Computed values

crystal	system	theory	remark	Mg 2p3/2 BE (vs. E$_{vac}$ of the adsorbate-free surface, one-point calibration to experiment) [eV]
clean MgO(100)	surface Mg atom (bonded to 5 O, and to F of the adsorbate; 0.3 Å above the adsorbate-free surface's top heavy atom) beside reacted XeF2 (split into Xe (with no bond to the surface) and 2 × F (on Mg)), at a coverage of 0.71/nm²	HSE06 ΔSCF on r²SCAN+rVV10 geometries	its lab check passed, but had no case like this; its calibration, in a metal, may not carry over; other products may be lower	53.96